When Nb2NaLiSe6 [Pmm2, #25] is calculated with DFT (PBEsol), the V/N is 27.1 A^3/atom. We ran AM05 on Sn2Ag3Au3 [P-6m2, #187] and found that its V/N is 18.3 A^3/atom.